ωB97M-V//r²SCAN+rVV10 predicts that the etch step (*Ge)(*GeCl)(*Si)SiCl + HCl(g) → (*Ge)(*GeCl)SiCl2 + *SiH (HCl breaking the Si-Si back bond) on Si0.5Ge0.5(100)-(2×1), with one Cl on each dimer atom (1.22 nm² cell) (remark: not checked against measurements; one random arrangement of the alloy) has a pre-reaction adsorption energy, negative for a bound state of -0.16 eV and an energy change from the separated reactants to the product of -0.20 eV.

RPBE//r²SCAN+rVV10 gives the reaction OH* + EtSH → SEt* + H2O (surface group's replacement) on hydroxylated monoclinic ZrO<sub>2</sub>(-111) with 4.5 bridging OH/nm² (surface cell area 1.33 nm²) (remark: not checked against measurements) an adsorption energy prior to reaction, negative for binding of 0.04 eV.

HSE06-D3(BJ)//r²SCAN+rVV10 with a ωB97M-V cluster correction predicts that the etch step (*Ge)SiHF2 + HF(g) → *GeH + SiHF3(g) (HF breaking the last Si-Ge back bond) on H/Ge(111) at a coverage of one H on every top-layer Ge atom (1.25 nm² supercell) (remark: not checked against measurements) has a pre-reaction adsorption energy (negative = favorable) of -0.22 eV, an energy of the separated products relative to the separated reactants of -1.24 eV, a ΔE (separated reactants → adsorbed products) of -1.44 eV and an energy required to desorb the volatile reaction product of 0.20 eV.

HSE06-D3(BJ)//r²SCAN+rVV10 gives the reaction O-HfCl3* + tBuOH → O-HfCl2(OtBu)* + HCl (co-reactant's ligand exchange; following O-H* + HfCl4 → O-HfCl3* + HCl; the grafted Hf is bonded to one O and one OH of the surface) on α-cristobalite SiO<sub>2</sub>(101) with 4.9 single Si-OH groups per nm² (surface cell area 1.63 nm²) (remark: not checked against measurements) an adsorption energy prior to reaction, negative for binding of -1.12 eV, an overall reaction energy, from separated reactants to separated products of 0.10 eV, a reaction energy at the most stable site found, from separated reactants to separated products of -0.11 eV, a ΔE<sub>rxn</sub> from the separated reactants to the adsorbed products, prior to desorption of -0.31 eV and an energy needed to release the adsorbed product into the gas phase of 0.41 eV.

ωB97M-V//r²SCAN+rVV10 predicts that the ligand transfer F* + BCl3 → Cl* + BFCl2, which hands Cl to a top Hf atom (originally bonded to 5 F and 3 O) on fluorinated (-111)-oriented slab of monoclinic HfO<sub>2</sub> with 18.3 × 10¹⁴ fluorine atoms per cm² (surface unit cell of 1.31 nm²) (remark: not checked against measurements; the starting site has a lower form; the surface is metastable, as it has a lower form) has a pre-reaction adsorption energy, negative for a bound state of -0.48 eV and an E<sub>rxn</sub> for the most stable form of the surface found, isolated reactants to isolated products of -0.23 eV.

HSE06-D3(BJ)//r²SCAN+rVV10 gives the reaction O-AlMe2* + O3 → O-AlMe(CH2-OOOH)* (oxidant's insertion; following O-H* + AlMe3 → O-AlMe2* + CH4; the grafted Al is bonded to one O and one OH of the surface) on hydroxylated α-Al2O3(0001), with 15.3 bridging OH per nm² (1.37 nm² cell) (remark: not checked against measurements; an electron probably moves on adsorption; its electronic state is in doubt; the surface has already gained unpaired spins) an adsorption energy prior to reaction, negative for binding of -0.73 eV.

r²SCAN+rVV10 gives the reaction SiH3CH3(g) → SiH2CH3* + H* (dissociative adsorption; SiH2CH3 goes to the Sn atom and H to the Si atom) at the two atoms of one dimer (bare Si and bare Sn) on unpassivated, adsorbate-free Si(001) surface, 2×1 (surface cell area 2.36 nm²) (remark: not checked against measurements) an adsorption energy prior to reaction, negative for binding of -0.64 eV and an energy of reaction from isolated reactants to product, at the best site identified of -1.76 eV.

RPBE//r²SCAN+rVV10 gives the reaction SiMe3(NMe2) → SiMe3* + NMe2* (dissociative adsorption) on GaN(10-10) clean surface (surface cell area 0.99 nm²) (remark: not checked against measurements) an adsorption energy prior to reaction, negative for binding of -0.08 eV and an energy change on going from the separated reactants to the product of -0.13 eV.

RPBE//r²SCAN+rVV10 predicts that the reaction SiHCl3(g) → SiHCl2* + Cl* (dissociative adsorption) at the two atoms of one dimer (bare Si and bare Si) on H-precovered Si(001)-(2×1), reaction site excepted, with one Ga atom in the subsurface directly under the site (surface cell area 2.36 nm²) (remark: not checked against measurements) has an adsorption energy prior to reaction, negative for binding of 0.27 eV and an energy change on going from the separated reactants to the product of -1.06 eV.

rev-vdW-DF2//r²SCAN+rVV10 gives the etch step (*N)2SiF2 + HF(g) → (*N)SiF3 + *NH (HF breaking the Si-N back bond; once the site has reacted with 1 HF) on a-Si<sub>3</sub>N<sub>4</sub> with 4.3 NH<sub>2</sub>/nm² and 4.3 NH/nm² (Si site, starting coordination 2 F (1.59, 1.61 Å) + 2 N (1.73, 1.75 Å), rupture of the 1.73 Å bond, lateral cell area 1.16 nm²) (remark: not checked against measurements; one patch of a glass that a learned potential made; one site of one small amorphous model; the surface is metastable, as it has a lower form) a pre-reaction adsorption energy (negative = favorable) of -0.43 eV.

rev-vdW-DF2//r²SCAN+rVV10 predicts that the reaction O-GaMe2* + O → O-GaMe(CH2)* + OH (hydrogen abstraction by a radical; following O-H* + GaMe3 → O-GaMe2* + CH4; the grafted Ga is bonded to one O and one OH of the surface) on hydroxylated β-Ga<sub>2</sub>O<sub>3</sub>(010) with a terminal-OH coverage of 5.8 per nm² and a bridging-OH coverage of 5.8 per nm² (surface cell area 1.37 nm²) (remark: not checked against measurements) has an adsorption energy prior to reaction, negative for binding of -0.68 eV and an overall reaction energy, from separated reactants to separated products of -0.38 eV.

HSE06-D3(BJ)//r²SCAN+rVV10 gives the reaction PH3(g) + H* → PH2* + H2(g) (exchange with a surface group; the two bonds swap partners) at a surface Si atom at a step's edge on hydrogen-covered silicon (001)-2×1 surface containing nonrebonded SB steps (surface cell area 4.73 nm²) (remark: not checked against measurements) an adsorption energy prior to reaction, negative for binding of -0.30 eV, an overall reaction energy, from separated reactants to separated products of -0.22 eV, a ΔE<sub>rxn</sub> from the separated reactants to the adsorbed products, prior to desorption of -0.27 eV and an energy needed to release the adsorbed product into the gas phase of 0.06 eV.

RPBE//r²SCAN+rVV10 predicts that the reaction Mg(C5H5)2(g) + H* → MgC5H5* + C5H6(g) (exchange with a surface group; the molecule's C atom bonds to the surface group's H atom, and the rest of the molecule stays on the surface) at a surface In atom on H-terminated InN(0001) (3/4 ML H, 1.30 nm² supercell) (remark: not checked against measurements) has an adsorption energy prior to reaction, negative for binding of 0.11 eV, an overall reaction energy, from separated reactants to separated products of 0.49 eV, a ΔE<sub>rxn</sub> from the separated reactants to the adsorbed products, prior to desorption of 0.64 eV and an energy needed to release the adsorbed product into the gas phase of -0.14 eV.

HSE06-D3(BJ)//r²SCAN+rVV10 predicts that the ligand transfer O* + NbF5 → O-NbF4* + F*, which hands F to a top Zn atom (originally bonded to 3 O) on bare (10-10) surface of wurtzite ZnO (surface unit cell of 1.34 nm²) (remark: not checked against measurements) has a pre-reaction adsorption energy, negative for a bound state of -2.85 eV and an energy change from the separated reactants to the product of -2.53 eV.

rev-vdW-DF2//r²SCAN+rVV10 gives the reaction RuCp2 → Ru(C5H5)* + C5H5* (dissociative adsorption) on Pt(111), with a quarter layer of O in fcc hollows (2×2) (1.07 nm² cell) (remark: not checked against measurements; its electronic state is in doubt) an adsorption energy prior to reaction, negative for binding of -0.71 eV, an energy change on going from the separated reactants to the product of -0.51 eV and an energy of reaction from isolated reactants to product, at the best site identified of -1.53 eV.

rev-vdW-DF2//r²SCAN+rVV10 gives the reaction Ta(NMe2)5 → Ta(NMe2)4* + NMe2* (dissociative adsorption) on Ir(111) surface, no adsorbates or surface termination groups (surface cell area 1.02 nm²) (remark: not checked against measurements) an adsorption energy prior to reaction, negative for binding of -1.36 eV, an energy change on going from the separated reactants to the product of -2.05 eV and an energy of reaction from isolated reactants to product, at the best site identified of -2.42 eV.

r²SCAN+rVV10 predicts that the reaction PH3(g) + CH3* → PH2* + CH4(g) (exchange with a surface group; the molecule's H atom bonds to the surface group's C atom, and the rest of the molecule stays on the surface) at a surface Ga atom on otherwise clean GaAs(001)-c(4×4)α (a neighbouring As bears H, the dimer is the middle one of its block, 1.28 nm² cell) (remark: not checked against measurements) has an adsorption energy prior to reaction, negative for binding of -0.68 eV, an overall reaction energy, from separated reactants to separated products of 0.15 eV, a ΔE<sub>rxn</sub> from the separated reactants to the adsorbed products, prior to desorption of -0.04 eV and an energy needed to release the adsorbed product into the gas phase of 0.20 eV.

r²SCAN+rVV10 predicts that the reaction O-H* + InCl3 → O-InCl2* + HCl (first ligand exchange) on a-InGaZnO<sub>4</sub> at a surface coverage of 6.9 OH/nm² (1.16 nm² surface cell) (remark: not checked against measurements; one patch of a glass that a learned potential made) has an adsorption energy prior to reaction (negative values indicate binding) of -2.33 eV, an energy of the separated products relative to the separated reactants of -0.62 eV, a reaction energy from separated reactants to separated products at the most favorable site found of -0.90 eV, an energy of the adsorbed products relative to the separated reactants, prior to desorption of -1.05 eV and an energy change on desorption of the product molecule (adsorbed → gas) of 0.43 eV.

RPBE//r²SCAN+rVV10 gives the reaction Ru(dmbd)(CO)3 → Ru(dmbd)(CO)2* + CO* (dissociative adsorption; dmbd = 2,3-dimethylbutadiene) on bare Rh(111) (0.99 nm² cell) (remark: not checked against measurements; its electronic state is in doubt; r2SCAN+rVV10's magnetism here may be an artefact) an adsorption energy prior to reaction, negative for binding of -0.55 eV, an energy change on going from the separated reactants to the product of -0.79 eV and an energy of reaction from isolated reactants to product, at the best site identified of -1.61 eV.

rev-vdW-DF2//r²SCAN+rVV10 predicts that the reaction SiH2Cl2(g) → SiH2Cl* + Cl* (dissociative adsorption) at the two atoms of one dimer (bare Si and bare Si) on otherwise H-terminated Si<sub>0.75</sub>Ge<sub>0.25</sub>(001)-(2×1), coherently strained to Si (−1.0% strain) (surface cell area 2.36 nm²) (remark: not checked against measurements; one random arrangement of the alloy) has an adsorption energy prior to reaction, negative for binding of -0.38 eV and an energy change on going from the separated reactants to the product of -2.19 eV.

r²SCAN+rVV10 predicts that the reaction O-H* + HfCl4 → O-HfCl3* + HCl (first ligand exchange) on hydroxylated rutile SnO<sub>2</sub>(110) with 4.7 terminal and 4.7 bridging OH groups per nm² (surface cell area 1.29 nm²) (remark: not checked against measurements; a more strongly bound state lies off this path; sensitive to the slab's thickness) has an adsorption energy prior to reaction, negative for binding of -1.76 eV.